formula & symmetry & functional & logarithmic volume derivative of the magnetic moment & bulk modulus (K) [GPa] \\
\hline
ZnPt3V2 & P4/mmm & r2SCAN & 2.68 & 204 \\